Task: estimate the PET-OMAD-S (machine-learned potential) result for the neutral N vacancy (next to 6 W) in Mo₂N₅TaW₂ in P6̄m2, #187 (40-atom supercell, referenced to the pure elements).
Answer: formation enthalpy 0.66 eV

Task: estimate the GGA-PBE result for P replacing C (next to 3 Mo and 3 Ti) in Al₂C₂Mo₃Ti in P3m1, #156 (site fraction 1/8) (remark: doubtful: it includes the strain energy of another functional's geometry).
Answer: substitutional energy 1.53 eV

Q: What does GGA-PBE give for ZnNi3TiSiO8 in R3m (remark: doubtful: it includes the strain energy of another functional's geometry)?
A: The formation energy from the elements is -1.68 eV/atom.

Task: estimate the rev-vdW-DF2 result for a neutral H interstitial in Cd4Zn2S5Se in P1 (24-atom cell).
Answer: calculated maximum gap around the Fermi energy 0.914 eV and calculated energy of the lowest unoccupied state relative to the highest occupied state 0.000 eV

Task: estimate the vdW-DF-C09 result for a neutral Se vacancy (site 5 of 7) in Mo4Se7Te in Pm (24-atom cell).
Answer: calculated energy of the lowest unoccupied state relative to the highest occupied state 0.155 eV

Task: estimate the MACE-MPA-0+D3(BJ) (machine-learned potential) result for P substituting for S (site 5 of 5) in Mo4S5Se3 in P3m1 (1 in 15).
Answer: substitutional energy 1.65 eV

Q: What does r²SCAN give for the neutral Ta vacancy in N₄Nb₂TaTi in P3m1, #156 (32-atom supercell, referenced to the pure elements)?
A: The formation enthalpy is 3.50 eV.

Q: What does GGA-PBEsol give for substitutional Pd in fcc copper (site fraction 1/27)?
A: The substitutional energy is -0.44 eV.

Q: What does HSEsol give for the Hg₂S₅Zn₃(112̄0) surface in R3m, #160 (thickness t = 5.9 Å)?
A: The calculated min. direct gap is 2.720 eV.

Q: What does GGA-PBEsol give for the (10-10) surface of TiS in P63/mmc (11.3 Å film)?
A: The E_vac − E_F is 3.96 eV.

Q: What does r²SCAN give for the (100) surface of TiRuO4 in P-421m (4.6 Å film)?
A: The E_vac − E_F is 6.30 eV.

Task: estimate the GFN1-xTB (tight binding) result for Al₆As₄PSb in Cm, #8.
Answer: cell volume per atom 22.1 Å^3/atom